| Crystal | System | Method | Remark | Core-level Ru 3d5/2 binding energy (from the Fermi level, calibrated to one measured line) [eV] | Core-level Ru 3d5/2 binding-energy shift (relative to the substrate's own line) [eV] |
|---|---|---|---|---|---|
| O-precovered Ru(0001) (0.25 ML, hcp sites, 2×2) | surface Ru atom (bonded to H and 9 Ru; 1.2 Å below the adsorbate-free surface's top heavy atom) beside the adsorbed product of the step Hf(NMe2)4 → Hf(NMe2)3* + NMe2*, surface coverage 0.99 nm⁻² | PBEsol ΔSCF on r²SCAN+rVV10 geometries | its lab check passed, but had no case like this; the product may have lower forms | 279.56 | -0.43 |